HSE gives N on the As site adjacent to antisite Ga on the As sublattice in zincblende GaAs (charge -1, spin 1/2, about C1 symmetry, nucleus: Ga with 1 Ga at 2.45 Å and 3 As at 2.47 to 2.50 Å, 2.45 Å from the atom with the most spin) (remark: the isotropic part lacks core polarization) a ⁶⁹Ga principal hyperfine coupling constant (smallest in magnitude) of 217 MHz, an intermediate-magnitude principal value of the ⁶⁹Ga hyperfine tensor of 222 MHz and a ⁶⁹Ga principal hyperfine coupling constant (largest in magnitude) of 279 MHz. LDA gives a heterobilayer of ZrSSe over SnS2, stacked AbC CaB, with atomic planes S, Zr, Se from the bottom up in the upper layer (bottom-up stacking notation, uppercase anions, strained into a commensurate 1×1 cell) (remark: not checked against measurements) a ΔE relative to AbC AbC stacking of 76.13 meV per unit cell, a d_int (distance between the layers' facing atomic planes) of 3.447 Å and an electrostatic potential jump from the vacuum below to the vacuum above of -217.2 mV. HSE gives W on the Hf site adjacent to Ga on the Hf site in HfZrO4 (space group Pc) (polar orthorhombic phase, Hf and Zr in alternate (001) planes, charge 0, spin 1/2, about C1 symmetry, nucleus: Zr with 7 O at 2.02 to 2.32 Å, 3.46 Å from the atom with the most spin) (remark: hardly checked against measurements for such a metal; the isotropic part lacks core polarization) a b(⁹¹Zr) (axial hf coupling, A∥ = a + 2b) of 0.45 MHz. r²SCAN predicts that an O atom (bonded to 3 Ga; 3.45 Å from the defect) at an O vacancy (charge 0; the missing O was bonded to 1 Ga and 2 Zn; nearest metals Zn at 1.3 Å, Ga at 1.6 Å, Zn at 2.2 Å, Zn at 3.4 Å and Ga at 3.4 Å) in amorphous Ga-Zn oxide (Ga:Zn = 1:2) (remark: not checked against measurements; a learned potential made the glass; with the core hole its sign may differ) has an initial-state O 1s core-level binding energy shift relative to the O average in the defect-free film of 0.23 eV and an initial-state oxygen 1s core-electron binding energy minus that of the same atom without the defect of -0.11 eV. rev-vdW-DF2 predicts that an ordered monolayer of the alcohol C12H26O (R-OH → RO* + H*, R = dodecyl, H* on a surface anion) on uncoated beta-Ga2O3(010) (grafting density 1.46 molecules/nm², 1 per simulation cell) (remark: includes a rearrangement of the surface) has a number of gauche defects in the tails of 0 per cell, a mean number of adsorbate–substrate bonds of 1 per molecule and an O–Ga adsorption bond length (O of the molecule, Ga of the surface) of 1.83 Å. ωB97X-D3(BJ) predicts that the transition state of the gas-phase abstraction Ru(cod)(CO)3 + CH3 → Ru(cyclo[CH2CH2CHCHCH2CHCHCH])(CO)3 + CH4 (doublet path; cod: 1,5-cyclooctadiene) has an imaginary frequency magnitude of 1537 cm⁻¹, a Hirshfeld charge of the first reactant fragment of 0.03 e and a net spin population on the first reactant fragment of 0.44. transition-state theory on r2SCAN+rVV10 gives a single Pt adatom on 1.5% biaxially tensile-strained Ag(111) (remark: not checked against measurements; only a scale, as the barrier is under 3 kT) a hop frequency per pathway in the easiest direction at 25 °C of 1.9e+11 s⁻¹, a hop frequency per pathway in the easiest direction at 100 °C of 3e+11 s⁻¹, a hop frequency per pathway in the easiest direction at 250 °C of 5.1e+11 s⁻¹ and a hop frequency per pathway in the easiest direction at 400 °C of 6.9e+11 s⁻¹. r²SCAN gives w-Al0.75Sc0.25N:(Si,C) with Si substituting 4.17% of cations and C substituting 4.17% of anions (zero pressure, single Al34Sc12Si2C2N46 SQS realization, uniform (no nucleation or domain walls) switching through the layered hexagonal structure) (remark: the same calculation in r2SCAN+rVV10 missed its lab check; real films switch at far lower fields) a theoretical intrinsic coercivity from the steepest slope of the polarization-reversal path, forward of 18.1 MV/cm and an Ec (intrinsic, max. path slope, backward) of 17.3 MV/cm. r²SCAN gives Zr on the Sc site in cubic Sc2O3 (space group Ia-3) (Sc site in a shell of 6 O, mean radius 2.12 Å, charge states +1 and 0 with net moments of 0 μB and 1 μB respectively) (remark: one charge is never the lowest (negative U); from an extrapolated curve; such values missed their lab check) a lattice relaxation energy in charge state 0, starting from the relaxed structure of charge state +1 of 1.11 eV and a Huang–Rhys factor S for relaxation in charge state 0 from the geometry of charge state +1 of 26. rev-vdW-DF2 predicts that an ordered monolayer of the sulfonic acid C18H38O3S (R-SO3H → RSO3* + ½ H2, R = octadecyl) on Rh(111) (clean surface) (grafting density 4.02 molecules/nm², 1 per simulation cell) (remark: this kind of calculation missed its lab check; such tilts were far too large) has an off-normal tilt of the molecular chains of 45 deg. HSE06-D3(BJ)//r2SCAN+rVV10 with a CCSD(T) cluster correction predicts that the reaction O-SiCl3* + OH → O-SiCl2(OH)* + Cl (ligand's substitution by a radical; following O-H* + SiCl4 → O-SiCl3* + HCl; the grafted Si is bonded to one O of the surface) on α-cristobalite SiO2(101) with a single-silanol density of 4.9 nm⁻² (slab area 1.63 nm² per cell) (remark: not checked against measurements) has an energy change on reactant adsorption (adsorbed minus separated) of -0.03 eV, a ΔE from infinitely separated reactants to infinitely separated products of -1.04 eV, a reaction energy from isolated reactants to adsorbed products (before desorption) of -1.33 eV and a desorption energy of the gas-phase product of 0.28 eV. RPBE//rev-vdW-DF2 predicts that the reaction Ni(CH2CHCH2)(Cp)* → Ni(cyclo[CCHCHCHCH])(CH2CHCH2)* + H* on Ni-terminated δ-Ni2Si(100) (axes b < a < c) precovered with 13.4 Si per nm² (1.05 nm² cell) (remark: the surface itself rearranges; DFT didn't follow the whole path) has an intrinsic activation energy of the surface step, from the adsorbed reactant of 1.25 eV and an ETS relative to the gas-phase reactant of 0.28 eV. RPBE on r2SCAN geometries gives Y impurity in trigonal Ni2Al3 (space group P-3m1) (Δμi ≤ 0 and vacancy E_f ≥ 0 as the only bounds on the rich limits, no limits from other compounds) (remark: the same calculation in r2SCAN missed its lab check; this route is in doubt) an equilibrium Ea for Ni-vacancy-assisted diffusion from the ground-state site, Ni-rich of 5.81 eV, an equilibrium activation energy Q for diffusion via Al vacancies in the Ni-rich limit, measured from its lowest-energy site of 2.22 eV, an equilibrium activation energy Q for diffusion via Ni vacancies in the Al-rich limit, measured from its lowest-energy site of 1.86 eV and an equilibrium Ea for Al-vacancy-assisted diffusion from the ground-state site, Al-rich of 3.23 eV. G0W0@ωB97X-D3(BJ)//ωB97X-D3(BJ) predicts that gaseous RuF (name: ruthenium monofluoride) (remark: not checked against measurements) has an ionization energy of occupied level 7, counted from the highest, degenerate levels grouped of 13.8 eV and an ionization energy of occupied level 8, counted from the highest, degenerate levels grouped of 33.1 eV. r2SCAN on r2SCAN+rVV10 geometries predicts that a Cl atom (bonded to 2 Zn of the surface) of reacted HCl (split into Cl (on Zn) and H (on O)) on ZnO(10-10) (wurtzite), fluorinated, 11.9 F per square nanometre (θ = 0.75 nm⁻²) (remark: the surface is metastable, as it has a lower form; other products may be lower) has a ground-state Bader charge of Cl of -0.58 e, a Bader charge on Cl in the core-hole state, including the charge of the hole of 0.09 e and a screening electrons gained by the adsorbate with the core hole (Bader count, which overstates charge transfer) of 0.33. r2SCAN+rVV10 predicts that F2 at the clean hexagonal La2O3(0001) surface (coverage 0.83 per nm², reacted: split into 2 × F (on La), 1 F-F bond opened) has a non-local dispersion part of the adsorption energy of -0.11 eV.